Simulation summary

PbBi2ZnTe5 [R3m] by r2SCAN+rVV10 -> formation energy -0.33 eV/atom
La₂MnAlO₆ [Pmc2₁] by r2SCAN+U -> formation energy -3.35 eV/atom
YCrO₃ [Pnma] by r2SCAN+U -> formation energy -3.23 eV/atom
Ba3Y4O9 [R3] by PBE -> formation energy -3.19 eV/atom
UPtAs [P6₃/mmc] by r2SCAN -> formation energy -1.01 eV/atom
Ta2AsTe [R-3m] by r2SCAN+rVV10 -> formation energy -0.41 eV/atom
wurtzite LiF [P6₃mc] by PBE0 -> formation energy -3.07 eV/atom; vs experiment: LiF (rock salt, Fm-3m): formation enthalpy = -616 kJ/mol
BeAl₂Se₄ [I4̄] by HSEsol -> formation energy -0.99 eV/atom
UNpB₄ [P6/mmm] by r2SCAN -> formation energy -0.56 eV/atom
RbMnBr₃ [Pm3̄m] by r2SCAN+U+rVV10 -> formation energy -1.56 eV/atom
BaAu₆As₂ [P4/mmm] by r2SCAN -> formation energy -0.31 eV/atom
Rb₂AgCuF₆ [P4/mmm] by r2SCAN -> formation energy -2.24 eV/atom
LiCoPdF₆ [Pnn2] by r2SCAN -> formation energy -2.15 eV/atom
Ni₂N [P4/mmm] by r2SCAN -> formation energy 0.09 eV/atom
AcIr₂Ge₂ [I4/mmm] by r2SCAN -> formation energy -0.79 eV/atom
RbEuGdF6 [P-3] by PBE -> formation energy -3.63 eV/atom
YMgTl [P63mc] by r2SCAN -> formation energy -0.40 eV/atom
Na2CdSnS4 [I-4] by HSEsol -> formation energy -0.89 eV/atom
CoPt₂Cu [P4/mmm] by r2SCAN -> formation energy -0.15 eV/atom
KAu3S2 [P213] by HSEsol -> formation energy -0.44 eV/atom
CaCo(TeO₃)₂ [P2₁/c] by PBE+U -> formation energy -1.75 eV/atom
CuNi(CN)₄ [Cmmm] by r2SCAN -> formation energy 0.39 eV/atom
RaBa₂ScS₄F [I4/mcm] by r2SCAN -> formation energy -2.56 eV/atom
Fe7SnN2 [P4/mmm] by PBE -> formation energy -0.03 eV/atom